Within r2SCAN meta-GGA, Bi3Sn2Au6Sb (space group Amm2) (uniaxial [001] strain of -1.6%) is found to have a volume per atom of 24.2 Å³ per atom.

AlPtNiRu (space group F-43m) was studied in PET-OMat-S (machine-learned potential), where its lowest Γ-point phonon frequency excluding acoustic modes (imaginary reported as negative) equals 118.2 cm^-1.

InGeBi (space group Cm) was studied in HSE06 hybrid DFT, where its formation energy from the elements equals 0.18 eV/atom.

Co10NiPtAl4 (space group Imm2) (-4.5% uniaxial strain along [100]) was studied in WC, where its density of states within about 0.4 eV of the Fermi energy equals 1.153 states/eV per atom, its spin polarisation near the Fermi level equals -60.77 % and its maximum local spin moment equals 1.363 μB.

Cr2MnSiSe6 (space group R3) (-2% isotropic strain within the (0001) plane) was studied in MACE-MPA-0 (machine-learned potential), where its energy relative to the unstrained structure equals 6.461 meV/atom and its ⟨σ_∥⟩ (tension positive) equals -2.589 GPa.

Cu5Pd4 (space group C2/m) was studied in r2SCAN meta-GGA, where its formation energy from the elements equals -0.10 eV/atom.

PdCo3Ge4 (space group C2/m) was studied in DFT (PBEsol) (remark: without LO-TO splitting), where its highest Γ-point phonon frequency equals 325 cm^-1.

hexagonal strontium nickelate (space group P63/mmc) was studied in HSE06 hybrid DFT, where its volume per atom equals 11.9 Å³ per atom.

Al3Cd4MgBa2 (space group P-4m2) was studied in MACE-MPA-0 (machine-learned potential), where its volume per atom equals 27.0 Å³ per atom.

Within PBEsol+DMFT, Al4CoCu2 (space group P4/mmm) is found to have a largest long-lived d-shell local moment in the paramagnetic state of 0.270 μB, a largest instantaneous d-electron local moment of 1.335 μB and a mass enhancement factor of 1.314.

GeBi2Te4 (space group R-3m) (+2% biaxial strain in the (10-10) plane, other dimensions held) was studied in DFT-LDA, where its electron effective mass equals 0.13 mₑ.

Within DFT (PBEsol), Zn2HgMgTeSe3 (space group Cm) (Cm-ordered, unlike-pair fraction 67%) is found to have a volume per atom of 26.2 Å³ per atom.